Co4GeSi3 (R3), +2% uniaxial strain along [11-20], other dimensions held / PBE / average nearest-neighbor distance: 2.341 Å / d_min(Co–first shell): 2.322 Å / longest center-to-vertex distance in the Co coordination polyhedron: 2.840 Å
YSc2Ga2N5 (Imm2) / PBE0 / calculated band gap Eg: 2.6 eV
Cu2BiSbS4 (P21/m) / PET-OMat-S+D3(BJ) (machine-learned potential) / wavenumber of the lowest-lying optical phonon at the Brillouin zone centre (negative if imaginary): 27.53 1/cm
CdHg4Te5 (Imm2) / SevenNet-l3i5 (machine-learned potential) / heat of formation: -0.2 eV/atom